Compound; System; Method; Remark; Thermal correction to ΔH‡ at 25 °C (ZPE not included) [kJ/mol]
breaking of the silicon-silicon bond in Si(SiH3)2(OH)-SiH3 (a molecular model of silicon) by HF under aqueous conditions; microsolvated with 1 extra H2O, 1 mol·L⁻¹ etchant, associative (via adduct); ωB97M-V/SMD//B3LYP-D4; "this method missed its lab check; a lower path may exist"; 0.0